Calculated properties

We ran r2SCAN shifted to the HSE06 gap on SnZrF6 (Fm-3m) and found that its long-wavelength limit of the optical refractive index n∞ is 1.51, its high-frequency dielectric constant is 2.29, its index of refraction n for 589 nm light is 1.53, its Abbe number is 34, its lowest photon energy with direct absorption coefficient α_dir ≥ 1 μm⁻¹ is 5.59 eV and its computed absorption onset relative to the band gap is 0.02 eV.
When V2O5H2 (C2/m) is calculated with r2SCAN+U+rVV10 shifted to the HSE06 gap, the long-wavelength limit of the optical refractive index n∞ is 2.23, the high-frequency dielectric constant is 4.96, the index of refraction n for 589 nm light is 2.38, the long-wavelength birefringence is 0.458, the birefringence at 589 nm is 0.557 and the lowest photon energy with direct absorption coefficient α_dir ≥ 1 μm⁻¹ is 2.64 eV.
When LiRb2AsO4 (Cmc21) is calculated with r2SCAN shifted to the HSE06 gap, the long-wavelength limit of the optical refractive index n∞ is 1.61, the high-frequency dielectric constant is 2.60, the index of refraction n for 589 nm light is 1.63, the long-wavelength birefringence is 0.008, the birefringence at 589 nm is 0.008 and the Abbe number is 58.
We ran r2SCAN shifted to the HSE06 gap on CaTlF5 (C2/c) and found that its long-wavelength limit of the optical refractive index n∞ is 1.50, its high-frequency dielectric constant is 2.24, its index of refraction n for 589 nm light is 1.51, its long-wavelength birefringence is 0.037, its birefringence at 589 nm is 0.039 and its Abbe number is 48.
When FeTeS (Pmn21) is calculated with r2SCAN shifted to the HSE06 gap, the long-wavelength limit of the optical refractive index n∞ is 3.80, the high-frequency dielectric constant is 14.5, the index of refraction n for 589 nm light is 5.00, the long-wavelength birefringence is 0.378, the birefringence at 589 nm is 0.716 and the lowest photon energy with direct absorption coefficient α_dir ≥ 1 μm⁻¹ is 2.12 eV.
When UYSr2S6 (P21/c) is calculated with r2SCAN+rVV10 shifted to the HSE06 gap, the long-wavelength limit of the optical refractive index n∞ is 2.35, the high-frequency dielectric constant is 5.54, the index of refraction n for 589 nm light is 2.50, the long-wavelength birefringence is 0.026, the birefringence at 589 nm is 0.032 and the lowest photon energy with direct absorption coefficient α_dir ≥ 1 μm⁻¹ is 3.23 eV.
We ran r2SCAN shifted to the HSE06 gap on Zn2CaTeO6 (R3) and found that its long-wavelength limit of the optical refractive index n∞ is 1.89, its high-frequency dielectric constant is 3.57, its index of refraction n for 589 nm light is 1.92, its long-wavelength birefringence is 0.026, its birefringence at 589 nm is 0.027 and its Abbe number is 40.
We ran r2SCAN+rVV10 shifted to the HSE06 gap on C2H8CuMoN2O4 (P21/c) and found that its long-wavelength limit of the optical refractive index n∞ is 1.77, its high-frequency dielectric constant is 3.15, its index of refraction n for 589 nm light is 1.80, its long-wavelength birefringence is 0.021, its birefringence at 589 nm is 0.025 and its Abbe number is 43.